Simulation summary

PBEsol gives a (10-10) film of Y3Rh2Au3 (about 12 Å thick (on the ordered crystal's own axes), with Ru for the outermost Rh) a density of states within about 0.2 eV of the Fermi level of 0.460 states/eV per atom.
BEEF-vdW predicts that a (1 0 0)-oriented BaSrAu4 surface (Immm) (4.7 Å thick) (remark: doubtful) has a density of states within about 0.2 eV of the Fermi level of 0.368 states/eV per atom.
LDA gives a film with its surfaces parallel to the (101) planes of TaIr (thickness ≈ 11 Å, indexed as {210} in the underlying cubic cell, Co substituted for the outermost Ir) a density of states within about 0.2 eV of the Fermi level of 0.983 states/eV per atom.
PBEsol predicts that a film with its surfaces parallel to the (010) planes of Sc5HfZn6 (thickness ≈ 14 Å, indexed as {110} in the underlying cubic cell, Y substituted for the outermost Sc) has a density of states within about 0.2 eV of the Fermi level of 1.020 states/eV per atom.
BEEF-vdW predicts that RhCo4 (I4/mmm) has a density of states within about 0.2 eV of the Fermi level of 1.226 states/eV per atom, a spin polarisation near the Fermi level of -54.21 % and a largest spin moment on one atom of 1.697 μB.
HSEsol gives V9Ir (C2/m) a density of states within about 0.2 eV of the Fermi level of 0.853 states/eV per atom.
HSEsol gives the (100) surface of HfNb5C4 (C2/m) (19.9 Å film) a density of states within about 0.2 eV of the Fermi level of 0.352 states/eV per atom.
r²SCAN+SOC gives the (110) surface of Mg3HfAu4 (P4/mmm) (4.6 Å film) (remark: doubtful) a density of states within about 0.2 eV of the Fermi level of 0.614 states/eV per atom.